Calculated properties

* wurtzite BeS, -1.5% biaxial strain in the (11-20) plane: SevenNet-l3i5+D3(BJ) (machine-learned potential) (remark: without LO-TO splitting) highest Γ-point phonon frequency 567 cm-1
* orthorhombic CdPb2S3 (#71): v2-sregTM theoretical E_gap 0.81 eV
* rhombohedral MgCd2Zn2O5 (#160): SevenNet-l3i5 (machine-learned potential) average volume per atom 14.1 Å^3/atom
* rhombohedral RbBrF6 (#166), -1.5% biaxial strain in the (10-10) plane: DFT-PBEsol strain energy per atom 0.650 meV/atom, half-trace of the in-plane stress tensor (compression negative) -0.408 GPa
* Cs2Ge2TeSeS4 (P1): DFT-r2SCAN average Se nearest-neighbor distance 2.410 angstrom
* tetragonal Ag2CdSe4 (#88), at 4 GPa: DFT-PBEsol (remark: doubtful: the cell's symmetry or starting geometry may have kept it from a lower structure) near-Fermi-level density of states (DOS, window half-width ≈ 0.4 eV) 0.375 states/eV per atom
* La2Y2PSbBi2 (P2/m): r²SCAN+D3(BJ) ΔEf -1.39 eV/atom
* tetragonal Mg4RhAg (#123): AM05 (remark: without LO-TO splitting) highest Γ-point phonon frequency 348 cm-1
* MgSc2HfN4 (P2/m), +1% uniaxial strain along [100]: DFT-r2SCAN unit-cell parameter a 5.517 angstrom, lattice constant b 3.176 angstrom, lattice constant c 5.478 angstrom, ρ 6.394 g/cc, mean nearest-neighbour distance 2.229 angstrom, shortest Sc–neighbor distance in the first coordination shell 2.225 angstrom
* tetragonal CsRbGeBr4 (#107): PET-MAD-S 1.6 (machine-learned potential) ΔEf -1.55 eV/atom
* trigonal Ti3NiCu8 (#164): PET-OMat-S (machine-learned potential) average volume per atom 12.9 Å^3/atom
* PdAuSn2 (P-3m1): DFT-PBEsol room-temperature resistivity 12.3 μΩ·cm
* trigonal Pb2GeSi9 (#156): DFT-PBEsol K0 72 GPa
* orthorhombic TiNb2CoIr2Al6 (#65): DFT-HSE06 theoretical E_gap 0.00 eV
* orthorhombic Ta2NbIr (#40): DFT-r2SCAN room-temperature resistivity 20.5 μΩ·cm
* cubic MgNbCuNi (#216): LAK ΔEf -0.02 eV/atom
* orthorhombic SbF3 (#40): BEEF-vdW (remark: without LO-TO splitting) highest Γ-point phonon frequency 546 cm-1
* monoclinic Zn3CdO2S2 (#5), +3% biaxial strain in the (001) plane, other dimensions held: DFT-HSE06 theoretical E_gap 1.92 eV
* orthorhombic NbWMoFe (#44): PBEsol+DMFT largest paramagnetic-state d-shell local moment at long times 1.152 μB, largest instantaneous d-shell magnetic moment 2.058 μB, QP mass enhancement 2.142
* FeCo3Pt2 (P2/m): DFT-HSE06 theoretical E_gap 0.00 eV
* hexagonal Nb4AuZnC2 (#187): DFT-HSE06 near-Fermi-level density of states (DOS, window half-width ≈ 0.2 eV) 0.447 states/eV per atom
* orthorhombic Hf2TaNbGe2 (#71), +1.5% shear strain between [001] and [010]: DFT (LDA) near-Fermi-level density of states (DOS, window half-width ≈ 0.2 eV) 0.448 states/eV per atom, strain energy per atom 0.955 meV/atom, σ_shear 1.161 GPa
* tetragonal MoCuAl (#107): HSE03+SOC near-Fermi-level density of states (DOS, window half-width ≈ 0.2 eV) 0.378 states/eV per atom, average Fermi velocity 5.356 10⁵ m/s
* K2GaAlO4 (P2/m): HISS+SOC K0 140 GPa